{"formula": "FePt₂(101̄0) slab", "sg": "P6̄2m", "case": "19.1 Å thick layer", "xc": "r2SCAN+rVV10", "DOS within ~0.2 eV of EF [states/eV per atom]": 0.622, "spin polarisation of the electronic states near the Fermi level [%]": -55.63, "maximum site-projected spin moment [μB]": 3.468}